We ran r2SCAN meta-GGA on substitutional Ge on the Cu sublattice at the (211) twin boundary in θ-CuAl2 (on the Cu site under the strongest compression, 1 solute/0.74 nm²) (remark: not checked against measurements) and found that its energy change on moving the solute from a substitutional site in bulk CuAl2 to the segregation site is 0.05 eV.